Simulation summary

| Formula | Space group | Theory | Remark | Formation enthalpy [eV atom⁻¹] |
|---|---|---|---|---|
| tetragonal MnCo4Ni4 | I4/mmm, #139 | DFT (r2SCAN) | - | -0.04 |
| monoclinic CdAl4SbAs3Se | Pm, #6 | PET-OMAD-S (machine-learned potential) | - | -0.38 |
| tetragonal SrInP | P4/nmm, #129 | TM | doubtful: it includes the strain energy of another functional's geometry | -0.71 |
| hexagonal Zr6Al2P | P-62m, #189 | N12 | - | -0.68 |
| hexagonal WPt3 | P63/mmc, #194 | DFT (r2SCAN) | - | -0.22 |
| tetragonal FrInO2 | I-42d, #122 | MS-PBEl | doubtful: it includes the strain energy of another functional's geometry | -1.36 |
| monoclinic Al4Te5S | Cm, #8 | PET-OMat-S (machine-learned potential) | - | -0.54 |
| tetragonal Ti3TaRu2 | P4/mmm, #123 | hybrid DFT (HSE06) | doubtful: it includes the strain energy of another functional's geometry | -0.65 |
| Cu2TeCl6 | R-3 | r2SCAN+D3(BJ) | - | -0.66 |
| orthorhombic Fe5CoAl6 | Cmmm, #65 | DFT (r2SCAN) | - | -0.23 |
| monoclinic Mg2Pd2In3 | C2/m, #12 | MS1 | doubtful: it includes the strain energy of another functional's geometry | -0.50 |
| rhombohedral InGaCrAlO6 | R3, #146 | DFT (LDA) | - | -2.35 |